* •C≡Si_3 centre near the polar-face 4H-SiC/SiO$_2$ interface, 0.8 Å into the 4H-SiC from interface 2, the C face, (000-1), of 4H-SiC against SiO2, total charge 0, reaction: C• + H2O → C-OH + H: HISS (remark: one path at one site in one model; the released atom ends up bonded, not free; an end point may not be fully relaxed; the path dips below its start; not checked against measurements) E$_{IS}$ relative to neutral DB + H$_2$O(g) -0.14 eV
* trivalent Si center back-bonded to two Si atoms and one O atom near the Si(001)/Al$_2$O$_3$ interface, 0.6 Å into the Si from interface 2, the lower (001) face of Si against Al2O3, total charge 0, reaction: Si• + H2O → Si-OH + H: r²SCAN (remark: one path at one site in one model; the released atom ends up bonded, not free; not checked against measurements) E$_{IS}$ relative to neutral DB + H$_2$O(g) -1.10 eV